First-principles data

r2SCAN+rVV10 predicts that YTeH in C2/m has a volume of 32.1 Å³/atom.
PET-OMat-S (machine-learned potential) predicts that Ag5Ge in Amm2 has a volume of 17.8 Å³/atom.